Task: estimate the DFT (PBEsol) result for the (110) surface of MoCr (space group Pm-3m) (6.3 Å film).
Answer: workfunction 4.80 eV

Task: estimate the r2SCAN+rVV10 result for neutral Cu_Ru (site 2 of 2) in tetragonal Al6CuNi3Ru2 (space group P4mm, tetragonal) (48-atom cell, from the pure elements) (remark: doubtful).
Answer: formation enthalpy 0.48 eV

Task: estimate the r2SCAN meta-GGA result for Rb4CdP2 (space group R-3m).
Answer: elastic stiffness c33 36.25 GPa, elastic stiffness c44 4.70 GPa, ν (Hill average) 0.302, longitudinal sound speed in the polycrystalline material 2.893 km s⁻¹, polycrystalline transverse sound velocity 1.539 km s⁻¹ and θD from the mean sound velocity 149.0 K

Task: estimate the BEEF-vdW result for orthorhombic BiIn2Se (space group Fddd, orthorhombic).
Answer: density of states N(E) averaged over approximately EF ± 0.4 eV 0.340 states/eV per atom

Q: What does DFT-LDA give for Ga2SSeTe (space group Cc)?
A: The electron effective mass is 0.18 m_e.

Task: estimate the DFT (PBEsol) result for orthorhombic Rh5W(010) surface (space group Amm2, orthorhombic) (6.8 Å film).
Answer: theoretical band gap Eg 0.00 eV

Q: What does r2SCAN meta-GGA give for a (10-11) film of MgB2 (about 11 Å thick, with Al for the outermost Mg)?
A: The workfunction is 4.35 eV.

Task: estimate the PET-OMat-S (machine-learned potential) result for a neutral Zn interstitial in Be2Zn5S4Se3 (space group R3m) (56-atom cell, from the pure elements).
Answer: formation enthalpy 3.11 eV

Q: What does HSEsol give for a neutral O vacancy (site 4 of 7) in Mg3CdZn3O7 (space group Cm) (28-atom cell)?
A: The theoretical widest band gap in the vicinity of the Fermi level is 2.506 eV and the theoretical electronic gap between occupied and empty levels is 2.506 eV.

Q: What does r2SCAN meta-GGA give for neutral V_Pd (site 2 of 3) in tetragonal Sn3Pd4SrBa2 (space group P-4m2, tetragonal) (30-atom cell)?
A: The average nearest-neighbor outward relaxation at the defect site is -0.004 Å and the maximum displacement of a host atom from its unrelaxed position is 0.150 Å.

Q: What does PET-OMAD-S (machine-learned potential) give for tetragonal SrRbCl2Br (space group P4/mbm, tetragonal)?
A: The lowest Γ-point phonon frequency excluding acoustic modes (imaginary reported as negative) is 23.37 1/cm.

Q: What does DFT (PBEsol) give for tetragonal ordered Cd0.6Zn0.4S0.6Te0.4(100) surface (space group I-4m2, tetragonal) (8.4 Å film)?
A: The surface energy γ is 0.32 J m⁻².

Q: What does HSE06 hybrid DFT give for rhombohedral SnPdF6 (space group R-3m, rhombohedral)?
A: The lattice parameter a is 7.273 Å, the unit cell dimension c is 6.985 Å, the density is 5.280 g/cm^3, the mean nearest-neighbour (NN) spacing is 2.005 Å and the average bond length from Sn to its 12 closest atoms is 2.728 Å.

Q: What does r2SCAN meta-GGA give for neutral V_C (site 2 of 3) in trigonal TiHf5C6 (space group P-3m1, trigonal) (36-atom cell)?
A: The density of states N(E) averaged over approximately EF ± 0.4 eV is 0.149 states/eV per atom.

Task: estimate the HISS result for monoclinic Al3Ag4(010) surface (space group Cm, monoclinic) (5.9 Å film).
Answer: theoretical band gap Eg 0.00 eV

Task: estimate the PBEsol+DMFT result for CaFe4Sb12 (space group Im-3).
Answer: maximum PM-phase persistent d-shell moment 0.619 μ_B and instantaneous d-shell moment (maximum over sites) 1.735 μ_B